Relaxed structures from a DFT study of Nb at the coincidence interface of Cu(111) with N-terminated WC-type TaN(0001)

They can include metastable forms and reference structures, such as a clean host or a free molecule. Learned potentials proposed many of the starting structures, and made any amorphous part.

A slab (Cu83N36NbTa27, net moment 0.2 μB), relaxed in r2SCAN with the first 30 atoms held:
147
Lattice="7.5849 4.3791 0 -7.5849 4.3791 0 0 0 35.15" pbc="T T F"
Ta 0.838 1.462 13.418
Ta -1.683 2.925 13.418
Ta 3.374 2.925 13.418
Ta -4.218 4.389 13.418
Ta 0.839 4.39 13.418
Ta 5.895 4.39 13.418
Ta -1.69 5.841 13.418
Ta 3.366 5.841 13.418
Ta 0.846 7.304 13.418
N -3.373 2.926 14.565
N 1.684 2.925 14.565
N -0.845 7.305 14.565
N -0.845 1.466 14.683
N -5.901 4.385 14.675
N -0.845 4.385 14.675
N 4.212 4.385 14.675
N -3.373 5.845 14.683
N 1.684 5.845 14.683
Cu 0.448 0.782 16.236
Cu -0.899 2.927 16.236
Cu 4.157 2.927 16.236
Cu -4.612 5.067 16.236
Cu 0.445 5.067 16.236
Cu 5.502 5.067 16.236
Cu -2.08 5.161 16.236
Cu 2.977 5.161 16.236
Cu 1.629 7.306 16.236
Cu -3.373 2.926 16.441
Cu 1.684 2.925 16.441
Cu -0.845 7.305 16.441
N -0.844 1.464 6.496
N -3.372 2.924 6.496
N 1.684 2.924 6.496
N -5.9 4.383 6.495
N -0.844 4.383 6.495
N 4.213 4.383 6.496
N -3.372 5.843 6.495
N 1.684 5.843 6.495
N -0.844 7.303 6.496
Ta 0.84 1.466 7.539
Ta -1.688 2.926 7.539
Ta 3.368 2.926 7.539
Ta -4.217 4.386 7.539
Ta 0.84 4.386 7.539
Ta 5.896 4.386 7.539
Ta -1.688 5.846 7.539
Ta 3.368 5.846 7.539
Ta 0.84 7.306 7.539
N -0.845 1.466 9.103
N -3.373 2.926 9.104
N 1.683 2.926 9.104
N -5.902 4.386 9.104
N -0.845 4.385 9.103
N 4.211 4.386 9.103
N -3.374 5.845 9.103
N 1.683 5.845 9.103
N -0.845 7.305 9.104
Ta 0.841 1.466 10.509
Ta -1.688 2.925 10.509
Ta 3.369 2.925 10.509
Ta -4.216 4.385 10.509
Ta 0.841 4.385 10.509
Ta 5.897 4.385 10.509
Ta -1.688 5.845 10.509
Ta 3.369 5.845 10.509
Ta 0.84 7.305 10.509
N -0.845 1.466 11.931
N -3.373 2.925 11.925
N 1.683 2.926 11.925
N -5.901 4.385 11.931
N -0.844 4.385 11.931
N 4.212 4.385 11.931
N -3.373 5.845 11.931
N 1.683 5.845 11.931
N -0.845 7.305 11.925
Cu -5.903 4.383 18.297
Cu -0.847 4.382 18.299
Cu 4.209 4.384 18.299
Cu -2.103 2.174 18.367
Cu 0.397 2.198 18.365
Cu 2.952 2.172 18.364
Cu -3.361 4.4 18.364
Cu 1.698 4.401 18.366
Cu 6.753 4.398 18.367
Cu -2.132 6.578 18.365
Cu 0.422 6.553 18.367
Cu 2.924 6.579 18.365
Cu -0.846 1.463 20.435
Cu 1.679 1.456 20.412
Cu -4.644 3.66 20.412
Cu -2.106 3.656 20.411
Cu 0.414 3.658 20.411
Cu 2.953 3.652 20.411
Cu 5.468 3.657 20.413
Cu -3.376 5.843 20.435
Cu -0.852 5.835 20.413
Cu 1.68 5.845 20.435
Cu 4.206 5.836 20.411
Cu 0.426 8.034 20.411
Cu 0.419 0.736 22.488
Cu -3.375 2.923 22.474
Cu -0.849 2.929 22.481
Cu 1.682 2.923 22.474
Cu 4.212 2.925 22.488
Cu -4.639 5.113 22.486
Cu -2.109 5.114 22.488
Cu 0.417 5.113 22.486
Cu 2.948 5.108 22.481
Cu 5.474 5.113 22.486
Cu -0.841 7.305 22.47
Cu 1.685 7.304 22.487
Cu 0.412 2.199 24.548
Cu 2.945 2.195 24.544
Cu -5.904 4.382 24.545
Cu -3.374 4.381 24.544
Cu -2.103 6.577 24.547
Cu 0.421 6.576 24.55
Cu 2.948 6.565 24.547
Cu -2.115 2.196 24.55
Cu -0.851 4.387 24.552
Cu 1.682 4.377 24.55
Cu 4.211 4.377 24.552
Cu 6.743 4.384 24.55
Cu -0.858 1.473 26.611
Cu 1.679 1.463 26.611
Cu 2.945 3.641 26.616
Cu -4.64 3.651 26.611
Cu -2.121 3.658 26.616
Cu 0.403 3.657 26.61
Cu 5.488 3.657 26.612
Cu -3.375 5.842 26.612
Cu 1.685 5.828 26.611
Cu 4.206 5.828 26.61
Cu -0.836 5.852 26.612
Cu 0.427 8.037 26.618
Cu 0.36 0.732 28.681
Cu -3.351 2.873 28.677
Cu -0.851 2.922 28.68
Cu 1.651 2.969 28.677
Cu 4.235 2.968 28.679
Cu -2.059 5.111 28.679
Cu 0.414 5.111 28.673
Cu 2.943 5.109 28.68
Cu 5.471 5.11 28.673
Cu -0.848 7.301 28.685
Cu 1.652 7.252 28.681
Nb -4.643 5.11 28.812
